Simulation summary

Calculations on tetragonal TiV₉W₂Si₄ (P-4m2) with r2SCAN yield a logarithmic mean energy of the phonons that couple in r2SCAN of 24.3 meV, a London penetration depth without defects in r2SCAN of 111 nm, a coherence length without defects in r2SCAN of 8 nm, a spread of the superconducting gap over the Fermi surface in r2SCAN of 34 % and a product of λ and the phonons' mean square energy in r2SCAN of 647 meV².